DFT results

When MgBeTe2 (I-42d, no. 122) is calculated with HSE06, the net spin moment is 0.0 μ_B/atom. When GaPbBi (I4mm) is calculated with r²SCAN+rVV10, the net spin moment is 0.0 μ_B/atom. When 6H-perovskite NaBa3Ru2O9 is calculated with r2SCAN, the net spin moment is 0.0 μ_B/atom. We ran HSE06+D3 on Ba2CdAs2 (Cmc21) and found that its net spin moment is 0.0 μ_B/atom. We ran r2SCAN on Ag9AlS6 (P1, no. 1) and found that its net spin moment is 0.0 μ_B/atom. We ran r2SCAN on spinel CdCr2O4 and found that its net spin moment is 0.0 μ_B/atom. When Cd2ZnTe2Se (P3m1, no. 156) is calculated with r²SCAN+rVV10, the net spin moment is 0.0 μ_B/atom. When SrCu (P63/mmc) is calculated with optB86b-vdW, the net spin moment is 0.0 μ_B/atom.